When the etch step (*Si)2(*SiH)SiF + HF(g) → (*Si)(*SiH)SiF2 + *SiH (HF breaking the Si-Si back bond; doped with P; P in place of a subsurface Si, two bonds from the site) on H-terminated Si(100)-(2×1) (one H per dimer atom) (in-plane cell area of 1.18 nm²) is calculated with r2SCAN+rVV10 (remark: a state is metallic, and so sensitive to the k-mesh), the Si-F distance at the transition state (a bond that the reaction forms) is 2.00 Å, the Si-H distance at the transition state (a bond that the reaction forms) is 1.71 Å, the scissile F–H bond length in the transition structure is 1.28 Å, the TS bond distance of the Si–Si bond cleaved in the reaction is 2.63 Å and the TS imaginary frequency (lower bound) is 887 cm-1.